Crystal; Space group; Functional; Result
Na₂CuSi₄O₁₀; P-1; r2SCAN; "elastic constant (C24) 5.0 GPa; elastic constant (C25) 5.4 GPa; elastic constant (C26) -8.4 GPa; elastic constant (C34) 5.6 GPa; elastic constant (C35) 15.9 GPa; elastic constant (C36) -3.9 GPa"
In₂UCl₆; P2₁/c; HSE06; calculated band gap 2.97 eV
CaHCl₃; P2₁/c; r²SCAN+rVV10; "electron density of states mass 13 m_e; effective density of conduction states at 300 K 1.2e+21 per cm³; distance to the next conduction band 0.00 eV; hole mass 3.2 m_e; hole density of states mass 4.5 m_e; effective density of valence states at 300 K 2.4e+20 per cm³"
Zn₃InGaO₆; Cm; r2SCAN; "mean Bader basin volume (Zn) 10.4 Å³; mean Bader basin volume (In) 11.7 Å³; mean Bader basin volume (Ga) 8.1 Å³; mean Bader basin volume (O) 13.1 Å³"